First-principles data

Sr2TeO5 (C2/c)
functional: PBEsol
average distance from the Sr site to its 7 nearest neighbors: 2.568 Å